Simulation summary

1. Ag₆V₂O₅(AsO₄)₂ (C2/c): r²SCAN electron band mass 3.20 m₀
2. BaIn₄Se₇ (Pmn2₁): r2SCAN+rVV10 electron band mass 0.21 m₀